Calculations on Y₅Co₂B₆ [R3̄m, no. 166] with r2SCAN yield a R(450 nm) of 53 %, a R(550 nm) of 51 %, a R(633 nm) of 47 % and a R(650 nm) of 46 %. Calculations on BaAu₂Sn₄ [P4₂/mnm, no. 136] with r2SCAN yield a R(450 nm) of 68 %, a R(550 nm) of 70 %, a R(633 nm) of 69 % and a R(650 nm) of 69 %. With r2SCAN, we obtain for Ni₄Rh₄Ga [I4/mmm, no. 139] a R(450 nm) of 64 %, a R(550 nm) of 69 %, a R(633 nm) of 73 % and a R(650 nm) of 74 %. With r2SCAN, we obtain for AgAuSb [F4̄3m, no. 216] a R(450 nm) of 50 %, a R(550 nm) of 34 %, a R(633 nm) of 43 % and a R(650 nm) of 48 %.